CCHCH<sub>2</sub>CHCCH<sub>2</sub>CH<sub>2</sub>CO/Ir(111) was studied in rev-vdW-DF2, where its shortest bond from adsorbate C to surface Ir equals 1.97 Å, its shortest bond from adsorbate O to surface Ir equals 2.16 Å, its longest C-C bond length within the adsorbate equals 1.53 Å and its C-O bond length within the adsorbate equals 1.27 Å.